First-principles data

RbY(SeO$_3$)Cl$_2$ (P-1, #2) | r²SCAN | principal EFG component V$_{zz}$ at the Rb site: 3.74 ×10²¹ V/m² | EFG asymmetry (Rb): 0.77 | absolute value of eQV_zz/h at the rubidium nucleus: 12.1 MHz | highest Rb NQR frequency: 6.60 MHz | principal EFG component V$_{zz}$ at the Y site: 4.96 ×10²¹ V/m² | EFG asymmetry (Y): 0.55
DyMoO4F (P21/c) | r²SCAN | C$_{46}$: 4.7 GPa
TlAg$_3$MnSe$_4$ (P-43m, #215) | r²SCAN+rVV10 | calculated insulating-spin bandgap: 2.02 eV
Cs$_2$Zn(CO$_3$)$_2$ (R-3m, #166) | HSE | calculated E$_g$: 5.24 eV